{"compound": "gaseous BHBr", "system": "name: bromohydridoboron", "method": "B2GP-PLYP-D3(BJ)//ωB97X-D3(BJ)", "IE_ad [eV]": 7.42}
{"compound": "O-deficient monoclinic ZrO2 (P21/c) with 3.12% of O sites vacant and uncompensated", "system": "constrained to polar-phase (001) (ε_biaxial = -2%), own most stable orientation, Zr32O62 per cell", "method": "r²SCAN+rVV10", "average volume per cation [Å^3]": 33.94, "average in-plane stress (positive = tensile, negative = compressive) [GPa]": -9.2}
{"compound": "BBB* on Ir(111)", "method": "rev-vdW-DF2", "smallest bond length between B of the adsorbate and Ir of the surface [Å]": 2.00, "intra-adsorbate B–B bond length [Å]": 1.69}
{"compound": "tetragonal Nb4CoP", "space_group": "P4/mcc", "system": "r2SCAN-optimized geometry", "method": "HSE06 + Boltzmann transport with a constant mean free path", "remark": "the same calculation in r2SCAN missed its lab check; the mean Hall coefficient's sign depends on the scattering that is assumed", "effective carrier density derived from the magnitude of the averaged Hall coefficient at 295 K [×10²² cm⁻³]": 1.34, "Hall mobility μH at 295 K per nanometer of mean free path [cm² V⁻¹ s⁻¹]": 1.29}
{"compound": "NiAl", "space_group": "Pm-3m", "system": "free-standing 0.72 nm thick (100) film, 5 atomic layers, both faces Al-terminated, with 6.1 Cl atoms/nm² adsorbed in an ordered layer on the top face", "method": "DFT-r2SCAN", "density of states at the Fermi energy per conductor atom [states/(eV atom)]": 0.310}
{"compound": "low quartz (silicon(IV) oxide)", "system": "S_{O}-P_{Si} associate, charge -1, atom: Si with 3 O at 1.63 to 1.64 Å and 1 S at 2.01 Å, 1.9 Å from the defect", "method": "PBEsol ΔSCF on r²SCAN geometries", "remark": "such values missed their lab check; the frozen core may make Si's shifts 10 to 20% too large", "EB(Si 2p) − EB(Si 2p, perfect crystal) [eV]": -2.07}
{"compound": "Ruddlesden-Popper phase Sr2TiO4", "system": "(001) film at -3% biaxial strain, space group Cmce, the ideal Ruddlesden-Popper cell's axes a ≤ b", "method": "DFT (LDA)", "remark": "the same calculation in r2SCAN+rVV10 missed its lab check; r2SCAN+rVV10 missed a lab check of how strain shifts anatase's soft mode", "soft-mode frequency along the a axis [cm-1]": 143, "soft TO mode frequency for E ∥ b [cm-1]": 143, "soft TO mode frequency for E ∥ c [cm-1]": 235, "Δε_soft/ε_ion along a": 0.11, "soft-mode share of the b-axis lattice permittivity": 0.11, "c-axis soft-mode contribution normalized to the c-axis ionic dielectric constant": 0.32}
{"compound": "two-atom system of uncharged Zn and Ga in free space", "system": "lowest electronic state located, positive if the negative end points away from Ga", "method": "scalar-relativistic r²SCAN", "μ(R = 1.2 Å) [D]": 0.01, "μ(R = 1.3 Å) [D]": -0.09, "μ(R = 1.4 Å) [D]": -0.21, "μ(R = 1.5 Å) [D]": -0.14, "μ(R = 1.6 Å) [D]": -0.24, "μ(R = 1.8 Å) [D]": -0.37}
{"compound": "decomposition of surface-bound CH3O to surface-bound CH3 and oxygen adatom on Pt(111)", "method": "harmonic transition-state theory on RPBE//rev-vdW-DF2", "log10 k_fwd (s⁻¹) at 200 °C": -1.5, "log10 k_fwd (s⁻¹) at 300 °C": 1.1, "log10 k_fwd (s⁻¹) at 400 °C": 2.9, "base-10 logarithm of the per-site reverse rate constant in s⁻¹ at 300 °C and unit coverages": -2.8}
{"compound": "Si(100)-2×1:H, with a single H on every dimer atom", "system": "reaction Si-H* + SiMe3(NMe2) → Si-NMe2* + SiHMe3 (SiMe3(NMe2) = (dimethylamino)trimethylsilane), 1.18 nm² slab cell, gas phase at 10 Pa", "method": "transition-state theory on rev-vdW-DF2//r²SCAN+rVV10", "remark": "this method missed its lab check on sticking probabilities; with estimated vibrations", "base-10 logarithm of the per-site net rate in s⁻¹ at 150 °C, assuming no competing reactions": -14.5, "base-10 logarithm of the per-site net rate in s⁻¹ at 250 °C, assuming no competing reactions": -12.3, "base-10 logarithm of the per-site net rate in s⁻¹ at 350 °C, assuming no competing reactions": -10.8, "base-10 logarithm of the per-site net rate in s⁻¹ at 450 °C, assuming no competing reactions": -9.6}
{"compound": "rock salt Al0.67Sc0.33N with Hf on 6.25% of the cation sites and compensating vacancies on 2.08% of the cation sites", "system": "stress-free, one quasi-random Al28Sc16Hf3N48 cell", "method": "HSE06 on r²SCAN+rVV10 geometries", "remark": "the same calculation in r2SCAN+rVV10 missed its lab check", "ΔE relative to wurtzite [meV per formula unit]": 64.6}
{"compound": "perovskite SrTiO3 with 1 Ti replaced by Mg and 2 Sr by La in a supercell of 4 formula units", "system": "lowest-energy configuration found, zero stress, space group P1, pseudocubic axes a ≤ b ≤ c, single-domain response at 0 K and constant strain", "method": "DFT (LDA)", "remark": "the same calculation in r2SCAN+rVV10 missed its lab check; the cell is polar, so this may be a frozen ferroelectric's response; omits the quantum motion that keeps real SrTiO3 non-polar", "ΔD/(ε0 ΔE) along c between E = ±1 MV/cm": 86.6, "field-induced polarisation along c at 1 MV/cm, stiffer sense [μC/cm2]": 7.29, "dielectric energy density at 1 MV/cm along the stiffer of the ±c directions [J/cm³]": 3.39, "induced polarization P_ind at E = 1 MV/cm (along c, softer polarity) [μC/cm2]": 7.87, "Wst at 1 MV/cm (field along the softer of ±c) [J/cm³]": 3.75}
{"compound": "CuF⁺ formation from gas-phase CuF2 (e⁻ + CuF2 → CuF⁺ + F + 2e⁻)", "method": "PBE0-D3(BJ)//ωB97X-D3(BJ)", "remark": "not checked against measurements", "thermochemical threshold at 0 K [eV]": 14.08}
{"compound": "tetragonal (P42/nmc) HfO2 with Gd on 6.25% of the cation sites and Ta on 6.25% of the cation sites", "system": "stress-free, one quasi-random Hf28Gd2Ta2O64 cell", "method": "DFT-HSE06", "remark": "not checked against measurements; the tetragonal cell is distorted, and is tetragonal only on average; 4f levels left out", "calculated energy gap (counting any defect levels) [eV]": 5.5}
{"compound": "2H-tungsten(IV) selenide", "space_group": "P63/mmc", "system": "point defect C_{W}", "method": "DFT-HSE06", "zero-phonon line (ZPL) for electron capture at q = 0 [eV]": 0.88, "Franck–Condon shift for electron capture at charge 0 [eV]": 0.07, "emission maximum assuming radiative electron capture by a center of charge 0 [eV]": 0.81, "free-to-bound emission linewidth at 300 K (electron capture in charge state 0) [eV]": 0.14}
{"compound": "gaseous HfOI2", "system": "name: diiodooxohafnium", "method": "ωB97X-D3(BJ)", "ZPE [eV]": 0.101}
{"compound": "bare Ru(0001)", "system": "reaction Et2S → C4H9S* + H* (by C-H scission; Et2S = diethyl sulfide), 1.01 nm² cell", "method": "RPBE//r²SCAN+rVV10", "remark": "r2SCAN+rVV10 missed its lab check on barriers", "activation barrier from the adsorbed state [eV]": 0.66, "ETS relative to the separated reactants [eV]": -0.14}
{"compound": "the gas-phase ligand exchange NbBr5 + Al(C2H5)3 → Nb(C2H5)Br4 + Al(C2H5)2Br", "method": "ωB97X-D3(BJ)", "Nb–Br bond distance (reacting bond, first reactant) [Å]": 2.45, "Mayer bond index for the Nb-Br bond that reacts in the first reactant": 1.16, "atomic charge of Nb in the first reactant from Hirshfeld population analysis [e]": 0.61, "reacting Al-C bond distance in reactant 2 [Å]": 1.96, "Mayer's bond order for the reacting aluminum-carbon bond in the second-listed reactant": 1.03, "q(Al) (Hirshfeld, second reactant) [e]": 0.57}
{"compound": "Cu (111), bare", "system": "reaction RuO4 → RuO4* (between the inhibitors) at a full inhibitor layer of butanoic acid (bound by nPrCOOH → C4H7O2* + ½ H2; 6.1 per nm²), less one molecule per cell,, 1.48 nm² slab cell, gas phase at 10 Pa", "method": "transition-state theory on optB88-vdW//r²SCAN+rVV10", "remark": "not checked against measurements; from a constrained structure, not a true saddle; the adsorbed precursor is ionized, so this holds only at about one per cell; the inhibitors move aside, over an unknown barrier; the top may be a constrained point on the way into the layer; with estimated vibrations", "Arrhenius activation energy at 250 °C, relative to the adsorbed state [eV]": 0.29, "base-10 logarithm of the unimolecular rate constant from the adsorbed state in s⁻¹ at 250 °C": 9.2}
{"compound": "gas-phase reaction WCl(NH2)5 → WCl(NH2)4 + NH2", "method": "ωB97M-V//PBE0-D3(BJ)", "remark": "not checked against measurements", "bond dissociation enthalpy (BDE) at 298 K [kJ/mol]": 182.4, "ΔG (298 K, 1 bar) [kJ/mol]": 127, "ΔG (500 K, 1 bar) [kJ/mol]": 90, "ΔG (700 K, 1 bar) [kJ/mol]": 53}
{"compound": "β-Si3N4(0001) with 6.0 NH2 and 6.0 NH per nm²", "system": "etch step (*N)2SiF2 + HF(g) + MeOH(g) → (*N)SiF3 + *NH + CH3OH(g) (HF breaking the Si-N back bond, with MeOH as the proton's relay; once the site has reacted with 1 HF; the site also has a dative bond to *NH2), 1.50 nm² cell", "method": "r²SCAN+rVV10", "remark": "this method missed its lab check on barriers; a lower adsorbed state, with the proton already passed, may exist; a lower path may exist", "activation energy from the adsorbed state [eV]": 1.09}
{"compound": "gaseous GeMe3", "system": "name: trimethylgermanium", "method": "binary-encounter-Bethe (BEB) theory on Hartree-Fock orbitals with an ωB97M-V threshold", "remark": "not checked against measurements", "k_ion (Maxwellian electrons, kBT = 2 eV) [m³/s]": 6.9e-16, "k_ion (Maxwellian electrons, kBT = 3 eV) [m³/s]": 3.9e-15, "k_ion (Maxwellian electrons, kBT = 5 eV) [m³/s]": 2.1e-14, "k_ion (Maxwellian electrons, kBT = 10 eV) [m³/s]": 9.6e-14}
{"compound": "amorphous phase of InGaZnO4 (3 K/ps quench)", "system": "O atom (bonded to 1 In and 2 Ga; 3.04 Å from the defect) at an O vacancy holding one H (charge +1; as H on metal; the missing O was bonded to 1 In, 1 Ga and 1 Zn; nearest metals In at 1.7 Å, Ga at 2.1 Å, Zn at 2.2 Å, Zn at 2.8 Å and Ga at 3.0 Å)", "method": "DFT-r2SCAN", "remark": "such values missed their lab check; a learned potential made the glass", "¹⁷O NMR quadrupolar coupling parameter C_Q [MHz]": 4.63, "quadrupole asymmetry parameter η": 0.68}
{"compound": "the gas-phase dissociative electron attachment e⁻ + SnH(OH)3 → SnH(OH)2⁻ + OH", "method": "B2GP-PLYP-D3(BJ)//ωB97X-D3(BJ)", "remark": "not checked against measurements", "thermochemical threshold at 0 K [eV]": 1.51}